4H-SiC [P6_3mc], phosphorus-for-carbon substitution adjacent to a carbon-site vacancy, 4H polytype, charge -1, C1 symmetry, atom: the defect's P, with 4 Si as neighbours by PBEsol at r²SCAN's lattice (remark: the structure may be metastable in r2SCAN) => single-atom (Einstein) wavenumber (stiffest axis, with all other atoms held) 453 cm-1
corundum (Al2O3), carbon-for-oxygen substitution adjacent to a carbon-for-oxygen substitution, charge +1, C1 symmetry, atom: the other of the defect's two C, with 1 C, 3 Al and 1 O as neighbours by r2SCAN => single-atom (Einstein) wavenumber (stiffest axis, with all other atoms held) 1114 cm-1, single-atom (Einstein) wavenumber (middle axis, with all other atoms held) 657 cm-1, single-atom (Einstein) wavenumber (softest axis, with all other atoms held) 489 cm-1